Calculations on 6H-silicon carbide in P6_3mc (P63mc configuration 2 prior to optimization) with WC (remark: doubtful: it includes the strain energy of another functional's geometry) yield a total energy with respect to the P63mc structure (form 1) of 0.12 meV atom⁻¹.